Computed values

| Crystal | System | Theory | Work function [eV] |
|---|---|---|---|
| ordered InP$_{0.5}$As$_{0.5}$ | (11-20) film, slab thickness ca. 10 Å, Miller indices {110} in the underlying cubic lattice, Sb substitution at the outermost In positions | RPBE | 4.34 |